AlN2Y (R-3m) was studied in PBEsol, where its computed Eg^dir equals 2.011 eV.